Calculated properties

## PtAg2Au (space group P4/mmm)
r2SCAN results
remark: doubtful: the cell and its end members may not have kept one structure
enthalpy of mixing ΔH_mix from the Pm-3m end members PtAg3 and PtAu3: -43.17 meV atom⁻¹